According to ωB97M-V//ωB97X-D3(BJ), the gas-phase dissociation SiBr(OMe)3⁻ → Si(OMe)3⁻ + Br (remark: not checked against measurements; the ion is at best metastable) has a dissociation energy at 0 K of 2.41 eV.
According to scalar-relativistic ωB97M-V, an isolated pair of neutral Sb and I atoms (lowest electronic state found, head-on collision, by centre-of-mass energy) (remark: not checked against measurements) has a distance of closest approach (at 1000 eV) of 0.744 Å and a distance of closest approach (at 3000 eV) of 0.534 Å.
According to HSE06-D3(BJ)//r²SCAN+rVV10, the reaction MoOCl4 → MoOCl4* (with its Mo=O added across a bond of the surface's Si, which opens) on α-cristobalite SiO2(101) with 4.9 Si-H per nm² (1.63 nm² cell) (remark: r2SCAN+rVV10 missed its lab check on barriers) has an activation barrier (from the adsorbed state) of 1.78 eV and a transition-state energy (relative to the separated reactants) of 1.08 eV.
According to rev-vdW-DF2, gaseous C12H28GeN2S3 (SMILES CN(C)CC(C)(C)[S][Ge]1([S-])[S]C(C)(C)C[N+]1(C)C) (from the crystal with space group P21/c, 4 formula units per primitive cell) has a dipole moment of 3.11 D, a mean Ge-S bond length of 2.219 Å and a mean Ge-N bond length of 2.306 Å.
According to transition-state theory with Eckart tunneling on CCSD(T)//ωB97X-D3(BJ), the vapor-phase oxidative addition (OA) step PtCl2(CO) + Si2H6 → Pt(SiH3)2Cl2(CO) (remark: the same calculation in ωB97M-V missed its lab check on rates; in ωB97M-V at 300 °C it's limited by collisions, so only an upper bound; overstated, as the saddle lies below the reactants; may be far slower at low pressure; its basis overbinds saddles with such heavy atoms, so the barrier is probably too low) has a log10 of the rate constant in cm³ molecule⁻¹ s⁻¹ (100 °C, high-pressure limit) of -9.5, a log10 of the rate constant in cm³ molecule⁻¹ s⁻¹ (200 °C, high-pressure limit) of -9.5, a log10 of the rate constant in cm³ molecule⁻¹ s⁻¹ (300 °C, high-pressure limit) of -9.4 and a log10 of the rate constant in cm³ molecule⁻¹ s⁻¹ (400 °C, high-pressure limit) of -9.6.
According to DFT (r2SCAN), W-site Si in amorphous W36Si14N50 (site-averaged) (remark: not checked against measurements; a learned potential made the glass; some hops don't start from their lowest state; some hops end in hardly any well; the glass settled further at some sites; some hops differ from the host atom's; sites were chosen for an easy hop of the host's atom) has an activation energy of the vacancy hop relative to W's own (barrier difference less binding) of -1.03 eV.
At the a collision-limit estimate on ωB97M-V//PBE0-D3(BJ) level, the gas-phase reaction ScCp2(NEt2) → ScCp2 + NEt2 (remark: not checked against measurements; unsure, as CCSD(T) disagrees) shows a log10 of an upper bound on the high-pressure rate constant in s⁻¹ (200 °C) of -12.0, a log10 of an upper bound on the high-pressure rate constant in s⁻¹ (300 °C) of -6.3 and a log10 of an upper bound on the high-pressure rate constant in s⁻¹ (400 °C) of -2.3.
According to r²SCAN+rVV10//rev-vdW-DF2, AlH(CH3)2(ads) + TiBr4(ads) → AlH(CH3)2Br(ads) + TiBr3(ads) on Al-terminated γ-TiAl(110) (remark: the same calculation in rev-vdW-DF2 missed its lab check; the energy of spin polarization is rev-vdW-DF2's; the barrier may be too low, as DFT didn't follow the whole path; the slab's lower magnetic state isn't used) has an activation barrier from the separately adsorbed reactants of 1.54 eV.